DFT results

compound  symmetry  system  method  remark  quadrupole coupling eQVzz/h of ⁴⁷Ti [MHz]  field-gradient asymmetry η
tetragonal SrTiO3  I4/mcm  titanium-site chromium, charge 0, spin 1, about C1 symmetry, nucleus: Ti with 6 O at 1.87 to 2.06 Å, 3.86 Å from the atom with the most spin, mean of 2 alike  HSE  not checked against measurements; some of the distortion may be the host's own  3.94  0.38